Calculated properties

## Pd$_{4}$Cu$_{5}$Al in P$\bar{1}$, No. 2
r2SCAN results
elastic constant C$_{44}$: 71.4 GPa
elastic constant C$_{55}$: 64.2 GPa
elastic constant C$_{66}$: 49.2 GPa
elastic constant C$_{14}$: 22.9 GPa
elastic constant C$_{15}$: 17.4 GPa
elastic constant C$_{16}$: -22.4 GPa

## PdF2 in P21/c
r2SCAN+rVV10 results
elastic constant C$_{44}$: 27.5 GPa
elastic constant C$_{55}$: 22.7 GPa
elastic constant C$_{66}$: 15.4 GPa
elastic constant C$_{15}$: -4.0 GPa
elastic constant C$_{25}$: -4.0 GPa
elastic constant C$_{35}$: -34.5 GPa

## Sr$_{2}$ZnRuO$_{5}$ in Cmc2$_{1}$, No. 36
r2SCAN results
elastic constant C$_{11}$: 256 GPa
elastic constant C$_{12}$: 51.8 GPa
elastic constant C$_{13}$: 55.1 GPa
elastic constant C$_{22}$: 123 GPa
elastic constant C$_{23}$: 77.4 GPa
elastic constant C$_{33}$: 125 GPa

## AgCuZnSnTe4 in I-4
r2SCAN+rVV10 results
elastic constant C$_{16}$: 0.5 GPa

## Zr4Fe4Si7 in I4/mmm
r2SCAN results
elastic constant C$_{11}$: 333 GPa
elastic constant C$_{12}$: 92.9 GPa
elastic constant C$_{13}$: 61.1 GPa
elastic constant C$_{33}$: 331 GPa
elastic constant C$_{44}$: 97.9 GPa
elastic constant C$_{66}$: 131 GPa

## MnFe$_{3}$Co$_{4}$ in Im$\bar{3}$m, No. 229
r2SCAN results
elastic constant C$_{11}$: 326 GPa
elastic constant C$_{12}$: 142 GPa
elastic constant C$_{44}$: 154 GPa

## La$_{6}$PtP$_{2}$S$_{3}$ in C2/m, No. 12
r2SCAN+rVV10 results
elastic constant C$_{11}$: 134 GPa
elastic constant C$_{12}$: 46.9 GPa
elastic constant C$_{13}$: 47.2 GPa
elastic constant C$_{22}$: 128 GPa
elastic constant C$_{23}$: 69.4 GPa
elastic constant C$_{33}$: 125 GPa

## Ba$_{2}$YAlS$_{5}$ in Cmc2$_{1}$, No. 36
r2SCAN+rVV10 results
elastic constant C$_{44}$: 19.3 GPa
elastic constant C$_{55}$: 39.8 GPa
elastic constant C$_{66}$: 32.0 GPa

## Cu$_{2}$Au$_{2}$Ge in C2/m, No. 12
r2SCAN results
remark: elastically unstable
elastic constant C$_{46}$: -22.1 GPa

## GaGeSbSe in P3m1
r2SCAN+rVV10 results
elastic constant C$_{11}$: 95.6 GPa
elastic constant C$_{12}$: 22.3 GPa
elastic constant C$_{13}$: 15.4 GPa
elastic constant C$_{33}$: 24.2 GPa
elastic constant C$_{44}$: 11.1 GPa
elastic constant C$_{14}$: -6.2 GPa

## La3Mg2Au3Sn in Amm2
r2SCAN results
elastic constant C$_{44}$: 25.2 GPa
elastic constant C$_{55}$: 30.6 GPa
elastic constant C$_{66}$: 35.0 GPa

## Mg$_{4}$Rh$_{7}$Ge$_{6}$ in Im$\bar{3}$m, No. 229
r2SCAN results
elastic constant C$_{11}$: 232 GPa
elastic constant C$_{12}$: 103 GPa
elastic constant C$_{44}$: 56.1 GPa

## Zr2Zn2Al in Cmmm
r2SCAN results
elastic constant C$_{11}$: 199 GPa
elastic constant C$_{12}$: 65.1 GPa
elastic constant C$_{13}$: 91.1 GPa
elastic constant C$_{22}$: 212 GPa
elastic constant C$_{23}$: 71.6 GPa
elastic constant C$_{33}$: 159 GPa

## TiSb3S8 in R-3m
r2SCAN+rVV10 results
elastic constant C$_{11}$: 130 GPa
elastic constant C$_{12}$: 36.8 GPa
elastic constant C$_{13}$: 10.9 GPa
elastic constant C$_{33}$: 32.9 GPa
elastic constant C$_{44}$: 9.8 GPa
elastic constant C$_{14}$: 3.3 GPa

## TaVAl$_{2}$ in P4/mmm, No. 123
r2SCAN results
elastic constant C$_{11}$: 189 GPa
elastic constant C$_{12}$: 171 GPa
elastic constant C$_{13}$: 94.0 GPa
elastic constant C$_{33}$: 276 GPa
elastic constant C$_{44}$: 128 GPa
elastic constant C$_{66}$: 155 GPa

## Ba2PdCuAl4 in Amm2
r2SCAN results
elastic constant C$_{11}$: 102 GPa
elastic constant C$_{12}$: 32.6 GPa
elastic constant C$_{13}$: 28.3 GPa
elastic constant C$_{22}$: 117 GPa
elastic constant C$_{23}$: 29.7 GPa
elastic constant C$_{33}$: 74.3 GPa